Relaxed structures from a DFT study of Co on Ga's site at the threading edge (a-type) dislocation in GaN (P63mc)

They can include metastable forms and reference structures, such as a clean host or a free molecule. Learned potentials proposed many of the starting structures, and made any amorphous part.

The defect in the dipole's cell (CoGa339N340, net moment 4 μB), relaxed in r2SCAN:
680
Lattice="27.1054 0 -0.0001 1.511 27.6512 -0.0001 0 0 10.3674" pbc="T T T"
Ga 4.122 4.735 -0.001
Ga 7.866 4.753 0
Ga 17.973 9.803 0.002
Ga 21.074 9.768 0.002
Ga 24.166 9.847 0.002
Ga 14.91 9.944 0.001
Ga 27.196 10.044 0.001
Ga 11.895 10.132 0
Ga 19.518 12.538 0.004
Ga 22.58 12.56 0.004
Ga 16.496 12.692 0.002
Ga 25.589 12.763 0.001
Ga 13.501 12.897 0
Ga 1.445 13.057 -0.001
Ga 10.527 13.126 0
Ga 21.038 15.25 0
Ga 18.052 15.419 0
Ga 24.019 15.463 0
Ga 15.078 15.665 0.002
Ga 26.982 15.767 0.001
Ga 12.08 15.865 0.002
Ga 2.896 15.975 0.002
Ga 9.047 16.017 0.002
Ga 5.969 16.058 0.001
Ga 16.728 18.418 0.004
Ga 25.333 18.479 0.004
Ga 13.7 18.608 0.002
Ga 1.271 18.686 0.003
Ga 10.624 18.749 0.002
Ga 4.377 18.798 0.002
Ga 7.507 18.818 0.001
Ga 9.117 21.544 -0.001
N 17.977 9.814 1.947
N 21.078 9.776 1.946
N 24.171 9.857 1.945
N 14.906 9.957 1.948
N 11.878 10.149 1.945
N 27.21 10.056 1.943
N 3.035 10.379 1.924
N 8.943 10.422 1.924
N 5.988 10.653 1.9
N 19.525 12.554 1.939
N 22.574 12.575 1.938
N 16.505 12.707 1.943
N 25.58 12.777 1.941
N 13.51 12.919 1.945
N 1.434 13.07 1.938
N 10.534 13.139 1.939
N 4.437 13.296 1.93
N 7.527 13.317 1.93
N 21.037 15.273 1.922
N 18.053 15.429 1.935
N 24.015 15.473 1.934
N 15.088 15.688 1.946
N 26.969 15.786 1.943
N 12.09 15.883 1.944
N 2.883 15.993 1.94
N 9.059 16.034 1.941
N 5.969 16.071 1.94
N 19.595 18.09 1.913
N 22.463 18.11 1.912
N 16.706 18.441 1.945
N 25.35 18.499 1.944
N 13.691 18.624 1.945
N 1.278 18.698 1.944
N 4.38 18.803 1.945
N 7.51 18.823 1.946
N 10.625 18.759 1.946
N 18.653 21.143 1.945
N 23.403 21.165 1.944
N 15.506 21.303 1.947
N 26.566 21.344 1.946
N 19.521 1.53 1.961
N 16.19 1.589 1.964
N 22.86 1.575 1.964
N 12.816 1.747 1.963
N 26.252 1.726 1.962
N 2.561 1.911 1.965
N 9.421 1.926 1.966
N 5.995 2.088 1.972
N 17.881 4.278 1.959
N 21.165 4.263 1.958
N 24.474 4.335 1.96
N 14.585 4.373 1.96
N 0.732 4.496 1.962
N 11.241 4.537 1.963
N 4.168 4.708 1.97
N 7.817 4.728 1.972
N 19.524 7.008 1.953
N 22.734 7.029 1.953
N 16.322 7.074 1.954
N 25.956 7.145 1.954
N 13.12 7.215 1.955
N 2.093 7.362 1.952
N 9.892 7.416 1.953
N 5.211 7.798 1.95
N 6.78 7.809 1.952
N 12.321 21.448 1.952
N 2.673 21.484 1.951
N 9.115 21.538 1.952
N 5.897 21.551 1.952
N 21.03 23.627 2.049
N 17.518 23.875 1.971
N 24.553 23.89 1.971
N 14.136 24.062 1.961
N 27.956 24.081 1.96
N 4.199 24.223 1.959
N 10.808 24.211 1.959
N 7.507 24.269 1.959
N 19.349 26.46 1.97
N 22.715 26.459 1.97
N 15.939 26.636 1.964
N 26.142 26.635 1.963
N 2.444 26.814 1.962
N 12.553 26.815 1.962
N 5.832 26.968 1.964
N 9.179 26.969 1.964
Ga 17.851 0.667 2.588
Ga 21.191 0.666 2.588
Ga 14.473 0.825 2.59
Ga 24.584 0.822 2.59
Ga 0.888 1 2.591
Ga 11.085 1.004 2.591
Ga 4.308 1.171 2.589
Ga 7.681 1.173 2.589
Ga 16.216 3.435 2.59
Ga 19.52 3.375 2.59
Ga 22.831 3.419 2.59
Ga 12.881 3.587 2.591
Ga 26.186 3.563 2.591
Ga 2.483 3.751 2.595
Ga 9.498 3.769 2.595
Ga 5.995 3.967 2.595
Ga 17.907 6.119 2.592
Ga 21.135 6.103 2.591
Ga 14.684 6.215 2.591
Ga 24.375 6.174 2.591
Ga 0.53 6.331 2.59
Ga 11.448 6.378 2.59
Ga 3.819 6.531 2.591
Ga 8.174 6.554 2.592
Ga 19.519 8.843 2.595
Ga 16.4 8.913 2.595
Ga 22.651 8.864 2.595
Ga 25.759 8.978 2.596
Ga 13.323 9.057 2.595
Ga 1.701 9.187 2.596
Ga 10.291 9.248 2.596
Ga 4.611 9.554 2.589
Ga 7.378 9.572 2.589
Ga 17.977 11.642 2.596
Ga 21.057 11.6 2.596
Ga 24.134 11.684 2.596
Ga 14.944 11.799 2.594
Ga 27.153 11.896 2.593
Ga 11.946 11.999 2.592
Ga 3.007 12.199 2.592
Ga 8.973 12.242 2.591
Ga 5.988 12.408 2.591
Ga 19.508 14.362 2.596
Ga 22.578 14.383 2.595
Ga 16.497 14.537 2.593
Ga 25.584 14.605 2.592
Ga 13.524 14.767 2.592
Ga 1.437 14.9 2.592
Ga 10.53 14.971 2.592
Ga 4.446 15.1 2.593
Ga 7.507 15.122 2.593
Ga 21.036 17.044 2.592
Ga 18.049 17.236 2.593
Ga 24.021 17.279 2.593
Ga 15.132 17.534 2.593
Ga 26.935 17.622 2.594
Ga 12.117 17.721 2.592
Ga 2.859 17.816 2.593
Ga 5.952 17.893 2.592
Ga 9.053 17.858 2.592
Ga 19.828 19.849 2.576
Ga 22.23 19.869 2.575
Ga 16.984 20.271 2.587
Ga 25.08 20.322 2.586
Ga 13.864 20.458 2.586
Ga 28.217 20.523 2.586
Ga 4.305 20.631 2.588
Ga 10.694 20.591 2.588
Ga 7.504 20.652 2.589
Ga 19.198 22.944 2.595
Ga 22.867 22.962 2.594
Ga 15.769 23.13 2.585
Ga 26.31 23.167 2.585
Ga 2.561 23.315 2.587
Ga 12.435 23.283 2.587
Ga 5.864 23.386 2.588
Ga 9.145 23.374 2.588
Ga 21.031 25.527 2.585
Ga 17.604 25.717 2.584
Ga 24.467 25.729 2.584
Ga 14.207 25.898 2.588
Ga 27.884 25.914 2.588
Ga 4.167 26.064 2.588
Ga 7.506 26.113 2.588
Ga 10.837 26.054 2.588
N 17.912 6.127 4.545
N 21.128 6.113 4.545
N 14.709 6.218 4.544
N 24.35 6.182 4.544
N 0.449 6.324 4.54
N 11.533 6.366 4.541
N 3.562 6.491 4.52
N 8.437 6.512 4.521
N 19.516 8.842 4.539
N 16.402 8.906 4.539
N 22.644 8.862 4.538
N 13.341 9.043 4.537
N 25.743 8.969 4.536
N 1.663 9.168 4.531
N 10.333 9.225 4.533
N 4.539 9.54 4.501
N 7.454 9.557 4.502
N 17.968 11.63 4.535
N 21.057 11.593 4.535
N 24.141 11.673 4.533
N 14.938 11.783 4.536
N 27.158 11.882 4.533
N 11.943 11.979 4.536
N 3.004 12.194 4.523
N 8.979 12.236 4.524
N 5.989 12.373 4.511
N 19.5 14.348 4.526
N 22.588 14.369 4.526
N 16.494 14.527 4.532
N 25.59 14.597 4.53
N 13.518 14.748 4.537
N 1.443 14.89 4.531
N 10.524 14.96 4.533
N 4.452 15.084 4.528
N 7.5 15.105 4.528
N 21.038 17.013 4.505
N 18.085 17.245 4.52
N 23.989 17.289 4.519
N 15.151 17.519 4.538
N 26.918 17.612 4.536
N 12.122 17.709 4.539
N 2.854 17.807 4.536
N 9.05 17.849 4.537
N 5.948 17.886 4.536
N 20.24 19.859 4.525
N 21.82 19.871 4.524
N 17.137 20.25 4.542
N 24.931 20.304 4.541
N 13.907 20.451 4.546
N 28.175 20.521 4.545
N 4.292 20.634 4.544
N 10.704 20.59 4.545
N 7.502 20.655 4.544
N 5.863 23.4 4.549
N 9.144 23.386 4.55
N 17.845 0.701 4.556
N 21.197 0.702 4.556
N 14.469 0.853 4.554
N 24.587 0.854 4.554
N 0.888 1.03 4.555
N 11.084 1.029 4.556
N 4.313 1.205 4.56
N 7.675 1.205 4.56
N 19.519 3.397 4.551
N 22.83 3.443 4.551
N 16.216 3.456 4.552
N 12.887 3.604 4.552
N 26.179 3.586 4.551
N 2.471 3.767 4.559
N 9.512 3.781 4.559
N 5.996 4.027 4.572
N 19.198 22.941 4.577
N 22.869 22.962 4.576
N 15.778 23.129 4.555
N 26.302 23.171 4.554
N 2.557 23.33 4.55
N 12.437 23.293 4.551
N 21.032 25.588 4.575
N 17.601 25.744 4.554
N 24.47 25.76 4.554
N 14.206 25.92 4.554
N 27.885 25.941 4.553
N 4.171 26.091 4.554
N 7.505 26.134 4.553
N 10.833 26.077 4.555
Ga 4.885 7.715 5.084
Ga 7.111 7.732 5.087
Ga 16.19 1.612 5.181
Ga 19.52 1.551 5.182
Ga 22.859 1.602 5.181
Ga 12.82 1.769 5.181
Ga 26.247 1.754 5.181
Ga 2.555 1.935 5.181
Ga 9.427 1.947 5.181
Ga 5.995 2.121 5.178
Ga 17.882 4.29 5.18
Ga 21.162 4.277 5.181
Ga 14.592 4.384 5.179
Ga 24.465 4.352 5.179
Ga 0.711 4.508 5.177
Ga 11.263 4.545 5.176
Ga 4.122 4.734 5.183
Ga 7.867 4.753 5.183
Ga 19.522 7.01 5.182
Ga 22.72 7.032 5.181
Ga 16.333 7.073 5.181
Ga 25.911 7.144 5.179
Ga 13.166 7.21 5.178
Ga 1.947 7.352 5.179
Ga 10.042 7.402 5.179
Ga 17.973 9.804 5.186
Ga 21.074 9.768 5.186
Ga 24.166 9.847 5.186
Ga 14.91 9.944 5.184
Ga 27.195 10.044 5.184
Ga 11.895 10.132 5.184
Ga 3.013 10.376 5.179
Ga 8.969 10.418 5.179
Ga 5.99 10.576 5.167
Ga 19.518 12.538 5.189
Ga 22.58 12.56 5.189
Ga 16.495 12.692 5.186
Ga 25.59 12.764 5.185
Ga 13.501 12.898 5.184
Ga 1.445 13.058 5.183
Ga 10.527 13.126 5.183
Ga 4.452 13.268 5.182
Ga 7.514 13.288 5.182
Ga 21.038 15.248 5.193
Ga 18.051 15.418 5.189
Ga 24.021 15.462 5.189
Ga 15.078 15.666 5.186
Ga 26.981 15.769 5.186
Ga 12.081 15.866 5.186
Ga 2.895 15.976 5.186
Ga 9.047 16.017 5.185
Ga 5.969 16.058 5.184
Ga 19.643 18.081 5.201
Ga 22.42 18.1 5.201
Ga 16.731 18.42 5.192
Ga 25.33 18.482 5.193
Ga 13.702 18.609 5.187
Ga 1.27 18.687 5.187
Ga 10.625 18.75 5.186
Ga 4.377 18.798 5.185
Ga 7.507 18.818 5.185
Ga 18.827 21.139 5.198
Ga 23.234 21.163 5.198
Ga 15.572 21.295 5.184
Ga 26.503 21.341 5.184
Ga 2.654 21.492 5.182
Ga 9.118 21.544 5.182
Ga 12.34 21.451 5.182
Ga 5.892 21.559 5.182
Ga 21.031 23.714 5.204
Ga 17.522 23.906 5.189
Ga 24.55 23.925 5.189
Ga 14.142 24.081 5.182
Ga 27.95 24.105 5.182
Ga 4.197 24.245 5.181
Ga 10.808 24.229 5.181
Ga 7.506 24.286 5.181
Ga 19.346 26.496 5.185
Ga 22.718 26.498 5.185
Ga 15.942 26.663 5.183
Ga 26.138 26.667 5.183
Ga 2.442 26.843 5.182
Ga 12.554 26.84 5.182
Ga 5.835 26.994 5.181
Ga 9.176 26.993 5.181
N 19.521 1.53 7.147
N 16.189 1.59 7.147
N 22.861 1.577 7.146
N 12.815 1.749 7.146
N 26.253 1.728 7.146
N 2.562 1.911 7.149
N 9.42 1.927 7.149
N 17.881 4.278 7.142
N 21.165 4.264 7.142
N 24.474 4.336 7.143
N 14.584 4.373 7.144
N 0.732 4.496 7.146
N 11.241 4.538 7.147
N 19.524 7.009 7.137
N 22.734 7.03 7.137
N 16.322 7.075 7.138
N 25.956 7.145 7.138
N 13.12 7.215 7.139
N 2.093 7.362 7.135
N 9.892 7.416 7.136
N 5.212 7.798 7.134
N 6.78 7.809 7.135
N 17.977 9.816 7.131
N 21.078 9.778 7.13
N 24.17 9.858 7.129
N 14.906 9.957 7.131
N 11.878 10.148 7.129
N 27.211 10.055 7.127
N 3.035 10.378 7.107
N 8.943 10.421 7.108
N 5.988 10.652 7.084
N 19.526 12.559 7.123
N 22.573 12.581 7.123
N 16.504 12.706 7.127
N 25.581 12.777 7.124
N 13.51 12.918 7.129
N 1.435 13.069 7.121
N 10.533 13.139 7.122
N 4.437 13.296 7.113
N 7.527 13.317 7.114
N 21.037 15.291 7.111
N 18.048 15.43 7.12
N 24.021 15.473 7.119
N 15.085 15.686 7.129
N 26.972 15.784 7.126
N 12.089 15.882 7.127
N 2.885 15.992 7.124
N 9.058 16.034 7.124
N 5.969 16.071 7.124
N 19.575 18.111 7.104
N 22.485 18.129 7.103
N 16.694 18.44 7.128
N 25.363 18.497 7.126
N 13.686 18.623 7.129
N 1.284 18.696 7.128
N 4.382 18.803 7.129
N 7.51 18.823 7.129
N 10.623 18.759 7.129
N 18.59 21.146 7.116
N 23.464 21.168 7.116
N 15.492 21.3 7.134
N 26.579 21.342 7.133
N 12.316 21.448 7.135
N 2.678 21.484 7.134
N 9.114 21.538 7.136
N 5.898 21.552 7.136
N 17.499 23.889 7.147
N 24.572 23.903 7.146
N 14.131 24.064 7.142
N 27.961 24.083 7.142
N 4.2 24.224 7.142
N 10.806 24.212 7.142
N 7.507 24.269 7.142
N 15.935 26.64 7.147
N 26.146 26.639 7.147
N 2.446 26.815 7.145
N 12.551 26.816 7.146
N 5.832 26.969 7.148
N 9.179 26.969 7.148
N 5.995 2.089 7.156
N 4.168 4.709 7.154
N 7.817 4.728 7.155
N 21.031 23.638 7.178
N 19.341 26.463 7.151
N 22.724 26.463 7.15
Ga 19.911 19.939 7.696
Ga 22.146 19.955 7.695
Ga 17.848 0.67 7.778
Ga 21.194 0.668 7.778
Ga 14.471 0.828 7.775
Ga 24.586 0.824 7.775
Ga 0.889 1.001 7.775
Ga 11.084 1.005 7.775
Ga 4.308 1.172 7.773
Ga 7.68 1.174 7.773
Ga 16.216 3.436 7.775
Ga 19.52 3.376 7.775
Ga 22.831 3.42 7.775
Ga 12.88 3.588 7.774
Ga 26.186 3.565 7.775
Ga 2.484 3.751 7.779
Ga 9.498 3.77 7.778
Ga 5.995 3.967 7.779
Ga 17.908 6.119 7.776
Ga 21.135 6.103 7.775
Ga 14.684 6.216 7.775
Ga 24.375 6.175 7.775
Ga 0.53 6.331 7.774
Ga 11.448 6.378 7.774
Ga 3.819 6.532 7.775
Ga 8.174 6.554 7.776
Ga 19.519 8.844 7.779
Ga 16.4 8.914 7.779
Ga 22.65 8.865 7.779
Ga 25.759 8.979 7.779
Ga 13.323 9.057 7.779
Ga 1.701 9.186 7.78
Ga 10.291 9.247 7.78
Ga 4.611 9.554 7.772
Ga 7.378 9.572 7.772
Ga 17.978 11.645 7.779
Ga 21.057 11.603 7.779
Ga 24.133 11.687 7.779
Ga 14.944 11.798 7.778
Ga 27.153 11.895 7.776
Ga 11.945 11.998 7.776
Ga 3.008 12.198 7.775
Ga 8.973 12.242 7.775
Ga 5.988 12.408 7.775
Ga 19.51 14.372 7.778
Ga 22.577 14.393 7.778
Ga 16.497 14.537 7.777
Ga 25.585 14.605 7.776
Ga 13.523 14.766 7.776
Ga 1.439 14.899 7.776
Ga 10.529 14.97 7.776
Ga 4.447 15.1 7.777
Ga 7.507 15.121 7.777
Ga 21.036 17.084 7.766
Ga 18.052 17.247 7.775
Ga 24.019 17.289 7.775
Ga 15.128 17.532 7.777
Ga 26.94 17.62 7.777
Ga 12.114 17.72 7.776
Ga 2.862 17.815 7.777
Ga 5.952 17.892 7.776
Ga 9.052 17.858 7.776
Ga 16.981 20.266 7.778
Ga 25.083 20.316 7.779
Ga 13.858 20.456 7.77
Ga 28.223 20.522 7.771
Ga 4.307 20.631 7.772
Ga 10.692 20.59 7.772
Ga 7.504 20.652 7.773
Ga 19.143 22.924 7.801
Ga 22.921 22.943 7.8
Ga 15.758 23.127 7.77
Ga 26.321 23.164 7.771
Ga 2.564 23.315 7.77
Ga 12.431 23.283 7.77
Ga 5.865 23.386 7.771
Ga 9.144 23.374 7.771
Ga 21.031 25.55 7.796
Ga 17.597 25.722 7.778
Ga 24.474 25.734 7.778
Ga 14.205 25.899 7.773
Ga 27.886 25.915 7.774
Ga 4.168 26.064 7.772
Ga 7.506 26.113 7.772
Ga 10.836 26.054 7.772
N 17.837 0.709 9.743
N 21.205 0.71 9.743
N 14.467 0.854 9.738
N 24.589 0.855 9.738
N 0.889 1.031 9.739
N 11.083 1.03 9.74
N 4.314 1.206 9.744
N 7.675 1.205 9.744
N 19.519 3.398 9.735
N 22.832 3.446 9.735
N 16.214 3.458 9.735
N 12.887 3.605 9.736
N 26.179 3.586 9.735
N 2.471 3.767 9.743
N 9.511 3.782 9.743
N 17.911 6.127 9.729
N 21.129 6.113 9.729
N 14.708 6.218 9.727
N 24.351 6.183 9.727
N 0.449 6.324 9.724
N 11.533 6.366 9.724
N 3.562 6.491 9.704
N 8.437 6.512 9.705
N 19.516 8.841 9.723
N 16.402 8.906 9.722
N 22.644 8.862 9.722
N 13.34 9.043 9.721
N 25.743 8.969 9.719
N 1.663 9.168 9.715
N 10.333 9.225 9.716
N 4.539 9.54 9.684
N 7.453 9.557 9.685
N 17.968 11.63 9.718
N 21.057 11.592 9.718
N 24.141 11.672 9.717
N 14.938 11.783 9.72
N 27.158 11.882 9.717
N 11.942 11.979 9.72
N 3.004 12.193 9.707
N 8.979 12.236 9.708
N 5.989 12.373 9.695
N 19.5 14.346 9.709
N 22.589 14.367 9.709
N 16.494 14.526 9.717
N 25.59 14.596 9.715
N 13.517 14.747 9.721
N 1.444 14.889 9.715
N 10.523 14.959 9.717
N 4.453 15.083 9.712
N 7.5 15.105 9.712
N 21.038 17.012 9.683
N 18.084 17.244 9.707
N 23.99 17.287 9.707
N 15.147 17.515 9.723
N 26.922 17.607 9.72
N 12.12 17.708 9.723
N 2.856 17.806 9.72
N 9.049 17.849 9.721
N 5.949 17.886 9.72
N 20.244 19.862 9.745
N 21.815 19.874 9.744
N 17.125 20.24 9.737
N 24.943 20.294 9.737
N 13.902 20.449 9.731
N 28.181 20.519 9.73
N 4.294 20.634 9.728
N 10.702 20.589 9.729
N 7.502 20.655 9.728
N 19.11 22.922 9.738
N 22.957 22.945 9.737
N 15.757 23.131 9.738
N 26.323 23.173 9.737
N 2.562 23.33 9.734
N 12.431 23.293 9.735
N 5.864 23.4 9.733
N 9.143 23.386 9.733
N 21.032 25.638 9.736
N 17.597 25.744 9.744
N 24.474 25.76 9.744
N 14.203 25.921 9.738
N 27.887 25.942 9.738
N 4.172 26.092 9.738
N 7.505 26.134 9.737
N 10.832 26.078 9.738
N 5.996 4.028 9.755
Ga 4.885 7.715 10.268
Ga 7.111 7.732 10.271
Ga 19.52 1.549 10.362
Ga 16.188 1.613 10.365
Ga 22.86 1.603 10.365
Ga 12.82 1.769 10.365
Ga 26.247 1.754 10.365
Ga 2.555 1.935 10.365
Ga 9.427 1.947 10.365
Ga 5.995 2.121 10.362
Ga 17.881 4.289 10.364
Ga 21.162 4.277 10.364
Ga 14.591 4.385 10.362
Ga 24.466 4.353 10.363
Ga 0.711 4.508 10.36
Ga 11.262 4.545 10.36
Ga 19.522 7.01 10.365
Ga 22.72 7.032 10.365
Ga 16.333 7.073 10.364
Ga 25.912 7.144 10.363
Ga 13.166 7.21 10.362
Ga 1.947 7.352 10.362
Ga 10.042 7.402 10.363
Ga 3.013 10.376 10.362
Ga 8.969 10.418 10.362
Ga 5.99 10.576 10.351
Ga 4.452 13.267 10.366
Ga 7.514 13.288 10.366
Ga 19.646 18.099 10.352
Ga 22.417 18.117 10.353
Ga 18.84 21.135 10.361
Ga 23.218 21.159 10.36
Ga 15.571 21.294 10.359
Ga 26.503 21.34 10.359
Ga 2.655 21.492 10.365
Ga 12.338 21.451 10.365
Ga 5.892 21.559 10.366
Co 21.031 23.691 10.359
Ga 17.518 23.891 10.363
Ga 24.553 23.91 10.363
Ga 14.136 24.08 10.365
Ga 27.955 24.104 10.365
Ga 4.199 24.245 10.365
Ga 10.806 24.229 10.365
Ga 7.506 24.286 10.365
Ga 19.363 26.488 10.36
Ga 22.702 26.49 10.36
Ga 15.944 26.662 10.366
Ga 26.136 26.666 10.366
Ga 2.442 26.844 10.366
Ga 12.554 26.84 10.365
Ga 5.835 26.994 10.364
Ga 9.176 26.993 10.364
